CaSi2 [R-3m], interstitial C by PBEsol + defect scattering theory (remark: not checked against measurements; a host atom left its site as it relaxed) → direction-averaged residual resistivity per atomic percent in the dilute limit 84.9 μΩ cm per at.%
gaseous phosphorus pentafluoride (PF5), F atom (bonded to P; F-P 1.54 Å; one of 3 alike), isolated molecule by r2SCAN on r2SCAN+rVV10 geometries → Q_Bader of F (ground state) -0.78 e, Bader charge on F in the core-hole state, including the charge of the hole 0.02 e
breaking of the Si-N bond by F⁻(aq) in silicon nitride modeled as the cluster SiF3-NHSiH3, 3 further explicit waters, etchant at 1 mol/L, associative path by B3LYP-D4/C-PCM (remark: this method missed its lab check; ωB97M-V's Si-N barriers are far below those from measured etch rates) → free-energy increase ΔG at 25 °C between the two states identified by ωB97M-V as setting the barrier 50.4 kJ mol⁻¹
Pca2₁ Hf0.5Zr0.5O2 with 6.25% Gd on cation sites, compensated by vacancies on 1.56% of O sites, stress-free, one quasi-random Hf15Zr15Gd2O63 cell, single domain, axis 1 the long one and 3 along the polarization as counted from fluorite by DFT-PBEsol (remark: not checked against measurements) → stiffness tensor element c11 357 GPa, stiffness tensor element c22 367 GPa, stiffness tensor element c33 361 GPa, stiffness tensor element c23 124 GPa, stiffness tensor element c13 115 GPa, stiffness tensor element c12 145 GPa
isolated system of one neutral carbon atom and one neutral gallium atom, lowest electronic state found, head-on collision, by centre-of-mass energy by scalar-relativistic MP2 (remark: not checked against measurements) → minimum approach distance at an energy of 1 eV 1.458 angstrom, minimum approach distance at an energy of 3 eV 1.374 angstrom, minimum approach distance at an energy of 10 eV 1.197 angstrom, minimum approach distance at an energy of 30 eV 0.992 angstrom, minimum approach distance at an energy of 100 eV 0.738 angstrom, minimum approach distance at an energy of 300 eV 0.541 angstrom
gas-phase protolysis Rh(Me-amd)(CO)2 + HCOOH → Rh(HCOO)(CO)2 + HMe-amd, HMe-amd: N,N'-dimethylacetamidine, Me-amd: N,N'-dimethylacetamidinate by ωB97M-V//ωB97X-D3(BJ) (remark: this method missed its lab check on transition metals' reaction enthalpies) → enthalpy of reaction at 298 K 10.3 kJ mol⁻¹, free enthalpy of reaction ΔrG at 100 °C and 1 bar 8.6 kJ mol⁻¹, free enthalpy of reaction ΔrG at 200 °C and 1 bar 7.1 kJ mol⁻¹, free enthalpy of reaction ΔrG at 300 °C and 1 bar 5.5 kJ mol⁻¹, free enthalpy of reaction ΔrG at 400 °C and 1 bar 3.6 kJ mol⁻¹
alpha-cristobalite SiO2 (101) surface carrying 4.9 × 10¹⁴ single silanols/cm², band of the Hf-N stretch of N bonded to two C and Hf (mixed with the rock of CH3 bonded to N; one mode per cell) at the reacting site after the step O-H* + HfCp(NMe2)3 → O-Hf(C5H5)(NMe2)2* + HNMe2, 1.6 nm² cell by DFT-PBEsol (remark: not checked against measurements; the product may have lower forms) → per-cell infrared absorption intensity for light polarized normal to the surface 0.6 km/mol
a-InGaZnO (In:Ga:Zn = 4:1:1), Zn atom (bonded to 4 O; 3.31 Å from the defect) at interstitial H (charge -1; as H on metal; nearest metals In at 1.8 Å, In at 2.5 Å, In at 2.9 Å, Zn at 3.3 Å and Zn at 3.5 Å) by HSE06 on r2SCAN geometries (remark: such values missed their lab check; a learned potential made the glass; usually not the lowest form at this charge; includes a lasting rearrangement of the glass) → ⁶⁷Zn quadrupole coupling constant (C_Q) 33.0 MHz
Al0.67Sc0.33N in the wurtzite structure with 2.08% of its cations and 2.08% of its nitrogen atoms removed to form compensating vacancies, stress-free, one quasi-random Al31Sc16N47 cell, lowest unconstrained path found for polarization reversal in 48 formula units by r2SCAN+rVV10 (remark: not checked against measurements) → switching barrier Eb 45.7 meV per formula unit
bare Ir(111), C atom (in C10H8Ru; bonded to H, 2 C and Ru; C-C 1.42 to 1.43 Å, C-Ru 2.18 Å; one of 4 alike) of reacted RuCp2 (split into C10H8Ru (on Ir) and 2 × H (on Ir)), coverage 0.98 per nm² by r2SCAN+rVV10 (remark: other products may be lower) → C–H bond length 1.08 angstrom, vertical offset Δz from the highest non-H atom of the pre-adsorption surface 4.2 angstrom
tetragonal BaTiO3(001) film (space group P4mm) between two short-circuited RuO2-terminated SrRuO3(001) electrodes, 17 cation planes thick, ending in BaO, cubic perovskite SrRuO3 strained to fit the film, abrupt single-domain model, with Ca in place of all the outermost cations at its top interface, polarized toward the top interface by r2SCAN+rVV10 (remark: not checked against measurements; sensitive to spin) → Ez in the film (+z along the out-of-plane polarization) -2.3 MV/cm
amorphous HfO2 with 6.7 OH per nm², reaction O-H* + SiMe3(NHSiMe3) → O-SiMe3* + SiMe3(NH2) (SiMe3(NHSiMe3) = hexamethyldisilazane), 1.19 nm² cell, gas at 10 Pa by transition-state theory on HSE06-D3(BJ)//r2SCAN+rVV10 (remark: not checked against measurements; one patch of a glass that a learned potential made) → Arrhenius-form activation energy for release of the gaseous product from the surface at 250 °C 0.98 eV, log10 of the desorption rate constant of the gaseous product in s⁻¹ at 250 °C 9.5